At the r2SCAN level, the (101) surface of NdPr<sub>2</sub>Si<sub>2</sub> (P4/mbm) shows a surface energy of 1.1 J m⁻².
At the r2SCAN level, the (122) surface of Cu<sub>4</sub>Pd (P4<sub>2</sub>/m) shows a surface energy of 1.5 J m⁻².
According to r2SCAN, the (111) surface of GaAu<sub>5</sub>Mg (P4/mmm) has a surface energy of 0.8 J m⁻².
According to r2SCAN, the (01-1) surface of Ga<sub>8</sub>HgMg<sub>15</sub>P<sub>8</sub>N<sub>32</sub> (P1) has a surface energy of 1.4 J m⁻².
At the r2SCAN+rVV10 level, the (310) surface of K3Bi2I6Br3 (P21/c) shows a surface energy of 0.2 J m⁻².
According to r2SCAN, the (112) surface of MoRbSbO<sub>6</sub> (Ima2) has a surface energy of 0.8 J m⁻².
According to r2SCAN+rVV10, the (100) surface of PbLa<sub>3</sub>C (Pm-3m) has a surface energy of 0.9 J m⁻².
According to r2SCAN+rVV10, the (102) surface of Sr2BeO3 (C2/c) has a surface energy of 0.9 J m⁻².
According to r2SCAN, the (10-10) surface of Al<sub>2</sub>VTi<sub>3</sub>N<sub>2</sub> (P3m1) has a surface energy of 1.9 J m⁻².
At the r2SCAN level, the (51-1) surface of W<sub>15</sub>HfB<sub>16</sub> (C2) shows a surface energy of 2.5 J m⁻².
According to r2SCAN, the (210) surface of GeVF<sub>5</sub> (C2/c) has a surface energy of 0.1 J m⁻².
At the r2SCAN+rVV10 level, the (110) surface of InCd<sub>2</sub>CuSe<sub>4</sub> (I-42m) shows a surface energy of 0.5 J m⁻².
At the r2SCAN level, the (502) surface of PtCaSi (P2<sub>1</sub>3) shows a surface energy of 1.3 J m⁻².
At the r2SCAN level, the (001) surface of SnIrLa<sub>3</sub> (Pnma) shows a surface energy of 0.8 J m⁻².
At the PBEsol level, the (011) surface of Sn<sub>4</sub>Ir<sub>3</sub> (Pnma) shows a surface energy of 1.1 J m⁻².
At the PBEsol level, the (021) surface of CrB-type AlHf shows a surface energy of 2.0 J m⁻².